When Ag3 Al5 Ga1 La3 Pd3 [P1] (middle pair) is calculated with HISS (remark: doubtful: it includes the strain energy of another functional's geometry), the E(pair) − E(isolated defects) is -0.047 eV. When Ba2Ga4PSe7 [P1] (middle pair) is calculated with HISS (remark: doubtful: it includes the strain energy of another functional's geometry), the E(pair) − E(isolated defects) is -1.024 eV. When As1 Ge2 Si13 [P1] (middle pair) is calculated with vdW-DF2 (remark: doubtful: it includes the strain energy of another functional's geometry), the E(pair) − E(isolated defects) is -0.047 eV. When Al10 As9 Ga3 P6 Zn2 [P1] (close pair) is calculated with PBEsol (remark: doubtful), the E(pair) − E(isolated defects) is 0.027 eV. We ran MACE-MPA-0 (machine-learned potential) on YMgZn11 [C2/m] (middle pair) and found that its E(pair) − E(isolated defects) is -0.010 eV. We ran r²SCAN on Au8 Cu7 Mo1 [Fmmm] (close pair) (remark: doubtful) and found that its E(pair) − E(isolated defects) is -1.558 eV. When Al8 Cu7 Ir1 O16 [C2/m] (middle pair) is calculated with r2SCAN+D3(BJ)-ATM (remark: doubtful: it includes the strain energy of another functional's geometry), the E(pair) − E(isolated defects) is -0.315 eV. We ran SOGGA11 on Au8 Cd1 Cu5 Zn2 [P-1] (middle pair) (remark: doubtful: it includes the strain energy of another functional's geometry) and found that its E(pair) − E(isolated defects) is -0.115 eV. We ran MACE-MPA-0 (machine-learned potential) on C7 N1 Nb2 Ti8 [Cc] (far pair) and found that its E(pair) − E(isolated defects) is -0.025 eV. We ran MACE-MPA-0 (machine-learned potential) on Co12 Ga1 Si6 Zr2 [P1] (middle pair) and found that its E(pair) − E(isolated defects) is 0.605 eV. When P1 Sn3 Te5 Y9 [C2] (close pair) is calculated with HSE06 (remark: doubtful: it includes the strain energy of another functional's geometry), the E(pair) − E(isolated defects) is 0.035 eV. We ran HSE06 on Zr4IrPt7Ag4 [C2] (far pair) (remark: doubtful: it includes the strain energy of another functional's geometry) and found that its E(pair) − E(isolated defects) is 0.048 eV.